Simulation summary

r2SCAN gives CuNiCo4 [F-43m] a wavenumber of the lowest-lying optical phonon at the Brillouin zone centre (negative if imaginary) of 62.94 cm^-1.

LDA predicts that MgPt2Sn [I4/mmm] has a wavenumber of the lowest-lying optical phonon at the Brillouin zone centre (negative if imaginary) of 80.91 cm^-1.

rVV10 gives Ga8TeSe7 [P3m1] (+1.5% strain along [11-20], no Poisson relaxation) a wavenumber of the lowest-lying optical phonon at the Brillouin zone centre (negative if imaginary) of 11.10 cm^-1.

MACE-MPA-0 (machine-learned potential) predicts that LiNaSO4 [I-4] has a wavenumber of the lowest-lying optical phonon at the Brillouin zone centre (negative if imaginary) of 106.7 cm^-1.

r2SCAN gives Al3InS6 [R3] a wavenumber of the lowest-lying optical phonon at the Brillouin zone centre (negative if imaginary) of 104.7 cm^-1, a mean clamped-ion dielectric constant of 6.827, a n_avg (long-wavelength limit, mean over directions) of 2.613 and a double refraction (n_e − n_o) of 0.013.

PBEsol predicts that Cu2CdTiS2Te2 [Fmm2] (at 2 GPa) has a wavenumber of the lowest-lying optical phonon at the Brillouin zone centre (negative if imaginary) of 30.11 cm^-1.

PET-OMat-S (machine-learned potential) gives Pt2PdGe [Fmmm] a wavenumber of the lowest-lying optical phonon at the Brillouin zone centre (negative if imaginary) of -33.18 cm^-1.

optB88-vdW predicts that AgIn3Sb2Te2 [P-4m2] has a wavenumber of the lowest-lying optical phonon at the Brillouin zone centre (negative if imaginary) of 24.70 cm^-1.

SevenNet-l3i5 (machine-learned potential) predicts that CuSnAsSe [R3m] has a wavenumber of the lowest-lying optical phonon at the Brillouin zone centre (negative if imaginary) of 38.43 cm^-1.

PBEsol gives Pb2In2O5 [P4/mmm] a wavenumber of the lowest-lying optical phonon at the Brillouin zone centre (negative if imaginary) of -165.0 cm^-1.

PBEsol gives W3TaGeSi7 [P4mm] a wavenumber of the lowest-lying optical phonon at the Brillouin zone centre (negative if imaginary) of 87.47 cm^-1, a basal-plane resistivity due to electron-phonon scattering at 300 K of 15.85 μΩ cm, an e-ph resistivity at 300 K (I ∥ c) of 31.34 μΩ cm, a λ of 0.184 and a mean free path of electrons at 300 K of 17.37 nm.

PET-OMat-S (machine-learned potential) predicts that Sc4Al3N7 [R-3m] has a wavenumber of the lowest-lying optical phonon at the Brillouin zone centre (negative if imaginary) of 103.7 cm^-1, a Tr(κ_L)/3 at 300 K of 11.66 W/(m K), a lattice thermal conductivity perpendicular to the c axis at 300 K of 12.67 W/(m K), a lattice contribution to the c-axis thermal conductivity at 300 K of 9.649 W/(m K) and an average κ_L at 300 K (isotopically pure) of 11.66 W/(m K).

PBEsol predicts that CdZn2S2Se [Cmc2_1] has a wavenumber of the lowest-lying optical phonon at the Brillouin zone centre (negative if imaginary) of 49.19 cm^-1.

PET-OMat-S (machine-learned potential) predicts that In5As3SO2 [Pmm2] has a wavenumber of the lowest-lying optical phonon at the Brillouin zone centre (negative if imaginary) of 21.10 cm^-1.

HSE06 predicts that CsCl-type nickel monoaluminide (under +4.5% shear between [001] and [110]) has a wavenumber of the lowest-lying optical phonon at the Brillouin zone centre (negative if imaginary) of 262.3 cm^-1.

rev-vdW-DF2 predicts that SnSSe [P2_1/m] has a wavenumber of the lowest-lying optical phonon at the Brillouin zone centre (negative if imaginary) of 61.04 cm^-1.